Simulation summary

When the BaPd₃Tl₂ (101̄1) surface (space group P6mm) is calculated with r²SCAN, the surface energy is 0.8 J/m2.
We ran r²SCAN on the In₂₈Ga₃AsO₄₈ (111̄) surface (space group P1̄) and found that its surface energy is 0.9 J/m2.
We ran r²SCAN on the (110) surface of Zr3NbO (space group Pm-3m) and found that its surface energy is 1.9 J/m2.
We ran r2SCAN+rVV10 on the (100) surface of cubic BaSnO3 (space group Pm-3m) and found that its surface energy is 1.4 J/m2.
When the MgNi₂Sb (0001) surface (space group P6₃/mmc) (without spin polarization) is calculated with r²SCAN, the surface energy is 1.1 J/m2.
We ran r2SCAN+rVV10 on the BaAu₂Zn₂ (112) surface (space group P4/nmm) and found that its surface energy is 0.8 J/m2.
When the AgMg₂InSe₄ (201̄) surface (space group Cm) is calculated with r2SCAN+rVV10, the surface energy is 0.5 J/m2.
When the Y₄Se₇ (221) surface (space group P4̄b2) is calculated with r2SCAN+rVV10, the surface energy is 0.7 J/m2.